Within CCSD(T)//ωB97X-D3(BJ), the gas-phase ion-pair formation e⁻ + SiBr(NMe2)2 → Si(NMe2)2⁺ + Br⁻ + e⁻ (remark: not checked against measurements) is found to have a reaction threshold energy from thermochemistry at 0 K of 6.41 eV.
Within PBE0-D3(BJ)//ωB97X-D3(BJ), the dissociative attachment Mn(OH)(CH3C(NCH3)2) + e⁻ → Mn(OH)⁻ + CH3C(NCH3)2 in the gas phase (Me-amd: N,N'-dimethylacetamidinato) (remark: not checked against measurements) is found to have a reaction threshold energy from thermochemistry at 0 K of 2.88 eV.
Within PBE0-D3(BJ)//ωB97X-D3(BJ), the gas-phase dissociative electron attachment e⁻ + VCl3(NEt2) → VCl2(NEt2)⁻ + Cl (remark: not checked against measurements) is found to have a reaction threshold energy from thermochemistry at 0 K of 1.56 eV.
Within r²SCAN-D4//ωB97X-D3(BJ), the gas-phase dissociative ionization e⁻ + TaCl4(hfac) → TaCl3(hfac)⁺ + Cl + 2 e⁻ (hfac: hexafluoroacetylacetonato) (remark: not checked against measurements) is found to have a reaction threshold energy from thermochemistry at 0 K of 10.75 eV.
Within B2GP-PLYP-D3(BJ)//ωB97X-D3(BJ), the gas-phase dissociative ionization e⁻ + VCp(OH) → V(OH)⁺ + Cp + 2 e⁻ (remark: not checked against measurements) is found to have a reaction threshold energy from thermochemistry at 0 K of 11.42 eV.
the gas-phase dissociative electron attachment e⁻ + YCp2(SH) → YCp(SH) + Cp⁻ was studied in PBE0-D3(BJ)//ωB97X-D3(BJ) (remark: not checked against measurements), where its reaction threshold energy from thermochemistry at 0 K equals 2.81 eV.
the gas-phase dissociative ionization e⁻ + NbF5(SMe2) → NbF5⁺ + Me2S + 2 e⁻ was studied in PBE0-D3(BJ)//ωB97X-D3(BJ) (remark: not checked against measurements), where its reaction threshold energy from thermochemistry at 0 K equals 14.01 eV.
Within PBE0-D3(BJ)//ωB97X-D3(BJ), the gas-phase dissociative electron attachment e⁻ + Hf(SiH3)(NMe2)3 → Hf(SiH3)(NMe2)2⁻ + NMe2 (remark: not checked against measurements; a ground state's spin is unsure) is found to have a reaction threshold energy from thermochemistry at 0 K of 3.85 eV.
the gas-phase ion-pair formation e⁻ + Ti(CH2Ph)Cl3 → TiCl3⁻ + CH2Ph⁺ + e⁻ was studied in B2GP-PLYP-D3(BJ)//ωB97X-D3(BJ) (remark: not checked against measurements), where its reaction threshold energy from thermochemistry at 0 K equals 7.20 eV.
heterolytic Y–iPr cleavage of gas-phase Y(iPr)Cl2 by electron impact, yielding YCl2⁻ and the 2-propyl cation with the electron scattered was studied in B2GP-PLYP-D3(BJ)//ωB97X-D3(BJ) (remark: not checked against measurements), where its reaction threshold energy from thermochemistry at 0 K equals 8.36 eV.
Within r²SCAN-D4//ωB97X-D3(BJ), the gas-phase ion-pair formation e⁻ + Sn(Me-amd)2 → Sn(Me-amd)⁺ + Me-amd⁻ + e⁻ (Me-amd: N,N'-dimethylacetamidinato) (remark: not checked against measurements) is found to have a reaction threshold energy from thermochemistry at 0 K of 7.13 eV.
Within CCSD(T)//ωB97X-D3(BJ), the formation of the CO⁺/Co(SiH3)(CO)2⁻ ion pair in electron collisions with free Co(SiH3)(CO)3 molecules (remark: not checked against measurements; some of this molecule's thresholds have a large triples correction; spin-contaminated) is found to have a reaction threshold energy from thermochemistry at 0 K of 14.14 eV.
Within r²SCAN-D4//ωB97X-D3(BJ), the gas-phase dissociative electron attachment e⁻ + MnCp(CO)(N2) → MnCp(N2)⁻ (as loosely held pieces) + CO (remark: not checked against measurements; a ground state's spin is unsure) is found to have a reaction threshold energy from thermochemistry at 0 K of 1.45 eV.
Within B2GP-PLYP-D3(BJ)//ωB97X-D3(BJ), the gas-phase dissociative ionization e⁻ + Ti(MeCp)H3 → Ti(MeCp)H2 + H⁺ + 2 e⁻ (remark: not checked against measurements) is found to have a reaction threshold energy from thermochemistry at 0 K of 16.02 eV.
Within CCSD(T)//ωB97X-D3(BJ), the gas-phase dissociative electron attachment e⁻ + MoCl4(OMe) → MoCl4 + OCH3⁻ (remark: not checked against measurements; some of this molecule's thresholds have a large triples correction) is found to have a reaction threshold energy from thermochemistry at 0 K of 0.87 eV.
Within ωB97M-V//ωB97X-D3(BJ), the gas-phase dissociative ionization e⁻ + GeCl2(NMe2)2 → GeCl2(NMe2) + NMe2⁺ (rearranged) + 2 e⁻ (remark: not checked against measurements) is found to have a reaction threshold energy from thermochemistry at 0 K of 8.75 eV.
Within B2GP-PLYP-D3(BJ)//ωB97X-D3(BJ), the gas-phase dissociative ionization e⁻ + Zr(OMe)3(SMe) → Zr(OMe)3 + SMe⁺ (rearranged) + 2 e⁻ (remark: not checked against measurements) is found to have a reaction threshold energy from thermochemistry at 0 K of 11.62 eV.
Within CCSD(T)//ωB97X-D3(BJ), the gas-phase dissociative electron attachment e⁻ + SbH(iPr)2 → SbH(iPr) + iPr⁻ (remark: not checked against measurements) is found to have a reaction threshold energy from thermochemistry at 0 K of 2.44 eV.
the gas-phase dissociative electron attachment e⁻ + Mo(CO)(PMe3) → Mo(PMe3)⁻ (as loosely held pieces) + CO was studied in CCSD(T)//ωB97X-D3(BJ) (remark: not checked against measurements; some of this molecule's thresholds have a large triples correction), where its reaction threshold energy from thermochemistry at 0 K equals 1.14 eV.
the gas-phase dissociative electron attachment e⁻ + GaCl2(NMe3) → GaCl(NMe3)⁻ + Cl was studied in CCSD(T)//ωB97X-D3(BJ) (remark: not checked against measurements), where its reaction threshold energy from thermochemistry at 0 K equals 2.79 eV.
Within CCSD(T)//ωB97X-D3(BJ), e + MoFCl5 → Cl + MoFCl4+ + 2e (dissociative ionization, gas phase) (remark: not checked against measurements; some of this molecule's thresholds have a large triples correction) is found to have a reaction threshold energy from thermochemistry at 0 K of 10.60 eV.
Within B2GP-PLYP-D3(BJ)//ωB97X-D3(BJ), the gas-phase dissociative electron attachment e⁻ + Ni(CO)2(NCMe) → Ni(CO)2⁻ + MeCN (NCMe: acetonitrile) (remark: not checked against measurements; the double hybrid and the other functionals disagree; spin-contaminated) is found to have a reaction threshold energy from thermochemistry at 0 K of 2.43 eV.
the gas-phase dissociative ionization e⁻ + SbH2(NHtBu) → SbH(NHtBu) + H⁺ + 2 e⁻ was studied in PBE0-D3(BJ)//ωB97X-D3(BJ) (remark: not checked against measurements), where its reaction threshold energy from thermochemistry at 0 K equals 16.19 eV.
the gas-phase dissociative ionization e⁻ + GaCl2(OiPr) → GaCl2 + OiPr⁺ (rearranged) + 2 e⁻ was studied in CCSD(T)//ωB97X-D3(BJ) (remark: not checked against measurements), where its reaction threshold energy from thermochemistry at 0 K equals 9.60 eV.